compound	space group	theory	remark	surface energy [J/m2]
(0 0 1) monoclinic Ag2HgSnSe3S surface	Cm, No. 8	r2SCAN+rVV10	may be polar	0.85
(11-20) trigonal MgZnTeSe surface	P3m1, No. 156	r2SCAN	-	0.38